{"compound": "MgPd2Ag", "space_group": "Fm-3m, no. 225", "method": "PET-OMat-S (machine-learned potential)", "Hill shear modulus [GPa]": 26.27, "VRH Young's modulus [GPa]": 73.07, "elastic stiffness coefficient c11 [GPa]": 117.4, "elastic stiffness coefficient c12 [GPa]": 108.5, "elastic stiffness coefficient c44 [GPa]": 67.64, "Poisson's ratio from the Hill-averaged bulk and shear moduli": 0.391}
{"compound": "In3PAsBi", "space_group": "Imm2, no. 44", "method": "DFT (PBEsol)", "Hill shear modulus [GPa]": 20.41, "VRH Young's modulus [GPa]": 53.90, "Poisson's ratio from the Hill-averaged bulk and shear moduli": 0.321, "aggregate compressional wave velocity VP [km s⁻¹]": 3.572, "polycrystalline transverse sound velocity [km s⁻¹]": 1.836, "ΘD (elastic) [K]": 196.7}
{"compound": "MgCdSe2", "space_group": "Cm, no. 8", "method": "DFT (PBEsol)", "Hill shear modulus [GPa]": 14.47, "VRH Young's modulus [GPa]": 39.58, "frequency of the highest optical mode at Γ in the computed cell [1/cm]": 290.1, "formation energy referenced to the P63mc phases of CdSe and MgSe [meV per atom]": 2.915, "Poisson's ratio from the Hill-averaged bulk and shear moduli": 0.367, "aggregate compressional wave velocity VP [km s⁻¹]": 3.917}
{"compound": "ScAgCuZn", "space_group": "F-43m, no. 216", "method": "PET-MAD-S 1.6 (machine-learned potential)", "Hill shear modulus [GPa]": 19.69, "VRH Young's modulus [GPa]": 55.17, "elastic stiffness coefficient c11 [GPa]": 102.2, "elastic stiffness coefficient c12 [GPa]": 87.76, "elastic stiffness coefficient c44 [GPa]": 37.49, "Poisson's ratio from the Hill-averaged bulk and shear moduli": 0.401}
{"compound": "PtB", "space_group": "P-3m1, no. 164", "method": "PET-OMAD-S (machine-learned potential)", "Hill shear modulus [GPa]": 62.20, "VRH Young's modulus [GPa]": 168.9, "elastic stiffness coefficient c11 [GPa]": 245.4, "elastic stiffness coefficient c12 [GPa]": 146.4, "elastic stiffness coefficient c13 [GPa]": 166.5, "elastic stiffness coefficient c33 [GPa]": 389.8}
{"compound": "CaTlO6I", "space_group": "P312, no. 149", "method": "DFT (PBEsol)", "Hill shear modulus [GPa]": 37.01, "VRH Young's modulus [GPa]": 97.35, "elastic stiffness coefficient c11 [GPa]": 184.7, "elastic stiffness coefficient c12 [GPa]": 108.0, "elastic stiffness coefficient c13 [GPa]": 47.53}
{"compound": "YInTe2", "space_group": "Amm2, no. 38", "method": "PET-MAD-S 1.6 (machine-learned potential)", "Hill shear modulus [GPa]": 25.48, "VRH Young's modulus [GPa]": 64.60, "Poisson's ratio from the Hill-averaged bulk and shear moduli": 0.268, "aggregate compressional wave velocity VP [km s⁻¹]": 3.514, "polycrystalline transverse sound velocity [km s⁻¹]": 1.979, "ΘD (elastic) [K]": 212.7}
{"compound": "Ta2Ti3VC3", "space_group": "P3m1", "method": "PET-OMAD-S (machine-learned potential)", "Hill shear modulus [GPa]": 79.46, "VRH Young's modulus [GPa]": 206.6, "elastic stiffness coefficient c11 [GPa]": 364.5, "elastic stiffness coefficient c12 [GPa]": 89.59, "elastic stiffness coefficient c13 [GPa]": 81.82, "elastic stiffness coefficient c33 [GPa]": 315.9}
{"compound": "Hf4PdPt3Ge4", "space_group": "P-43m", "method": "PET-MAD-S 1.6 (machine-learned potential)", "Hill shear modulus [GPa]": 55.71, "VRH Young's modulus [GPa]": 148.8, "elastic stiffness coefficient c11 [GPa]": 198.7, "elastic stiffness coefficient c12 [GPa]": 127.2, "elastic stiffness coefficient c44 [GPa]": 75.05, "Poisson's ratio from the Hill-averaged bulk and shear moduli": 0.336}
{"compound": "Cs2InGaSe4", "space_group": "C2, no. 5", "method": "PET-MAD-S 1.6 (machine-learned potential)", "Hill shear modulus [GPa]": 7.38, "VRH Young's modulus [GPa]": 18.66, "frequency of the highest optical mode at Γ in the computed cell [1/cm]": 263.3, "formation energy referenced to the C2/c phases of CsInSe2 and CsGaSe2 [meV per atom]": 5.340, "Poisson's ratio from the Hill-averaged bulk and shear moduli": 0.264, "aggregate compressional wave velocity VP [km s⁻¹]": 2.296}
{"compound": "ZrHgSe2", "space_group": "R-3m, no. 166", "method": "DFT (PBEsol)", "Hill shear modulus [GPa]": 16.19, "VRH Young's modulus [GPa]": 39.49, "elastic stiffness coefficient c11 [GPa]": 81.79, "elastic stiffness coefficient c12 [GPa]": 16.51, "elastic stiffness coefficient c13 [GPa]": 6.18, "elastic stiffness coefficient c33 [GPa]": 25.53}
{"compound": "ZrRu2Ge", "space_group": "P4/mmm, no. 123", "method": "GAM", "Hill shear modulus [GPa]": 117.7, "VRH Young's modulus [GPa]": 294.6, "elastic stiffness coefficient c11 [GPa]": 331.8, "elastic stiffness coefficient c12 [GPa]": 118.4, "elastic stiffness coefficient c13 [GPa]": 139.0, "elastic stiffness coefficient c33 [GPa]": 320.1}
{"compound": "HfAuCuIn", "space_group": "F-43m, no. 216", "method": "PET-OMat-S (machine-learned potential)", "Hill shear modulus [GPa]": 30.44, "VRH Young's modulus [GPa]": 84.34, "elastic stiffness coefficient c11 [GPa]": 140.1, "elastic stiffness coefficient c12 [GPa]": 113.8, "elastic stiffness coefficient c44 [GPa]": 52.80, "Poisson's ratio from the Hill-averaged bulk and shear moduli": 0.385}
{"compound": "Mg2CdSc6Zn3", "space_group": "Cmmm", "method": "PET-MAD-S 1.6 (machine-learned potential)", "Hill shear modulus [GPa]": 37.82, "VRH Young's modulus [GPa]": 94.87, "frequency of the highest optical mode at Γ in the computed cell [1/cm]": 264.5, "formation energy referenced to the P4/mmm phases of MgSc2Zn and CdSc2Zn [meV per atom]": -5.472, "Poisson's ratio from the Hill-averaged bulk and shear moduli": 0.254, "aggregate compressional wave velocity VP [km s⁻¹]": 5.208}
{"compound": "Ti2CoPb", "space_group": "F-43m", "method": "EAM (force field)", "Hill shear modulus [GPa]": 13.46, "VRH Young's modulus [GPa]": 38.90, "elastic stiffness coefficient c11 [GPa]": 125.1, "elastic stiffness coefficient c12 [GPa]": 113.4, "elastic stiffness coefficient c44 [GPa]": 23.30, "Poisson's ratio from the Hill-averaged bulk and shear moduli": 0.445}
{"compound": "LaAgIn3", "space_group": "I4mm, no. 107", "method": "MACE-MPA-0 (machine-learned potential)", "Hill shear modulus [GPa]": 20.53, "VRH Young's modulus [GPa]": 55.43, "elastic stiffness coefficient c11 [GPa]": 78.68, "elastic stiffness coefficient c12 [GPa]": 46.86, "elastic stiffness coefficient c13 [GPa]": 53.26, "elastic stiffness coefficient c33 [GPa]": 96.03}
{"compound": "YSc2AlInN5", "space_group": "Cm", "method": "PET-OMAD-S+D3(BJ) (machine-learned potential)", "Hill shear modulus [GPa]": 125.0, "VRH Young's modulus [GPa]": 308.6, "frequency of the highest optical mode at Γ in the computed cell [1/cm]": 652.8, "Poisson's ratio from the Hill-averaged bulk and shear moduli": 0.234, "aggregate compressional wave velocity VP [km s⁻¹]": 7.910, "polycrystalline transverse sound velocity [km s⁻¹]": 4.662}
{"compound": "KLaSi2O6", "space_group": "Fm-3m, no. 225", "method": "BEEF-vdW", "Hill shear modulus [GPa]": 135.3, "VRH Young's modulus [GPa]": 332.8, "Poisson's ratio from the Hill-averaged bulk and shear moduli": 0.230, "aggregate compressional wave velocity VP [km s⁻¹]": 8.436, "polycrystalline transverse sound velocity [km s⁻¹]": 4.997}
{"compound": "CuGaS2", "space_group": "Cc, no. 9", "method": "DFT (PBEsol)", "remark": "doubtful: it relaxed to a cell whose proportions differ from the given one's by over 8%", "Hill shear modulus [GPa]": 38.07, "VRH Young's modulus [GPa]": 99.77, "Poisson's ratio from the Hill-averaged bulk and shear moduli": 0.310, "aggregate compressional wave velocity VP [km s⁻¹]": 5.559, "polycrystalline transverse sound velocity [km s⁻¹]": 2.915}
{"compound": "Cd2HgZnTe4", "space_group": "Pm, no. 6", "method": "Stillinger-Weber (force field)", "Hill shear modulus [GPa]": 18.93, "VRH Young's modulus [GPa]": 49.85, "frequency of the highest optical mode at Γ in the computed cell [1/cm]": 253.5, "formation energy referenced to the Amm2 phases of Cd3ZnTe4 and Hg3ZnTe4 [meV per atom]": -0.027, "Poisson's ratio from the Hill-averaged bulk and shear moduli": 0.317, "aggregate compressional wave velocity VP [km s⁻¹]": 3.320}
{"compound": "Hf8Al3Pb", "space_group": "P422, no. 89", "method": "PET-OMat-S (machine-learned potential)", "Hill shear modulus [GPa]": 59.88, "VRH Young's modulus [GPa]": 150.9, "frequency of the highest optical mode at Γ in the computed cell [1/cm]": 353.1, "formation energy referenced to the I4/mcm phases of Hf2Pb and Hf2Al [meV per atom]": -33.25, "Poisson's ratio from the Hill-averaged bulk and shear moduli": 0.260, "aggregate compressional wave velocity VP [km s⁻¹]": 4.053}
{"compound": "CdSnTeO6", "space_group": "P312", "method": "SevenNet-l3i5 (machine-learned potential)", "Hill shear modulus [GPa]": 40.63, "VRH Young's modulus [GPa]": 107.7, "elastic stiffness coefficient c11 [GPa]": 224.3, "elastic stiffness coefficient c12 [GPa]": 117.3, "elastic stiffness coefficient c13 [GPa]": 57.68, "elastic stiffness coefficient c33 [GPa]": 107.0}
{"compound": "ScSnIO6", "space_group": "P312, no. 149", "method": "MACE-MPA-0 (machine-learned potential)", "Hill shear modulus [GPa]": 29.60, "VRH Young's modulus [GPa]": 78.72, "elastic stiffness coefficient c11 [GPa]": 162.7, "elastic stiffness coefficient c12 [GPa]": 97.78, "elastic stiffness coefficient c13 [GPa]": 44.74, "elastic stiffness coefficient c33 [GPa]": 76.28}
{"compound": "ScNi4Sb", "space_group": "F-43m, no. 216", "method": "PET-OMat-S (machine-learned potential)", "Hill shear modulus [GPa]": 44.02, "VRH Young's modulus [GPa]": 119.5, "elastic stiffness coefficient c11 [GPa]": 181.0, "elastic stiffness coefficient c12 [GPa]": 118.1, "elastic stiffness coefficient c44 [GPa]": 55.12, "Poisson's ratio from the Hill-averaged bulk and shear moduli": 0.357}